When MoGeSi (space group I4mm, #107) is calculated with WC, the density of electronic states g(E) within roughly 0.2 eV on either side of the Fermi level is 0.124 states/eV per atom. When CGe$_2$Si$_2$ (space group Imm2, #44) is calculated with r2SCAN+SOC, the density of electronic states g(E) within roughly 0.2 eV on either side of the Fermi level is 0.033 states/eV per atom. We ran r2SCAN on intermetallic TaSn (space group P6/mmm, #191) and found that its density of electronic states g(E) within roughly 0.2 eV on either side of the Fermi level is 0.515 states/eV per atom, its Drude plasma energy ħω_p averaged over directions is 3.421 eV, its unscreened plasma energy in the basal plane is 3.887 eV, its ω$_p$ ∥ c is 2.211 eV, its product of resistivity and electron mean free path, averaged over directions is 20.36 10⁻¹⁶ Ω m² and its in-plane ρ$_0$ × λ (⊥ c) is 15.62 10⁻¹⁶ Ω m². We ran PBEsol+D3 on BaAuZn2Ga (space group I4mm) and found that its density of electronic states g(E) within roughly 0.2 eV on either side of the Fermi level is 0.557 states/eV per atom.